Simulation summary

Ba$_2$Zr$_3$VF$_{20}$ (space group #1) by DFT-r2SCAN (remark: the magnetic order is undecided) → highest magnetic moment on any atom 0.77 μ_B, volume magnetization μ$_{0M}$ 0.03 T, ferromagnetic stabilization energy relative to the lowest competing magnetic order 0.0 meV per magnetic atom
CaV$_4$O$_6$ (space group #63) by DFT-r2SCAN → highest magnetic moment on any atom 1.71 μ_B, volume magnetization μ$_{0M}$ 0.00 T, ferromagnetic stabilization energy relative to the lowest competing magnetic order -180 meV per magnetic atom